First-principles data

crystal  space group  system  experimental value  method  ionization potential (IP) [eV]
PtSe2Br2  No. 12  freestanding sheet, 2 ML  -  rVV10  6.15
In2AsSb  I-42d  (110) surface, 11.2 Å film  -  LDA  4.88
BaBiS2F  P4/nmm  (100) surface, 4.2 Å film  -  r2SCAN  5.88
CsCl-type KF  -  (110) surface, 6.7 Å thick film  KF (Fm-3m): ionisation energy = 10.44 eV (photoelectric threshold)  PBEsol  5.46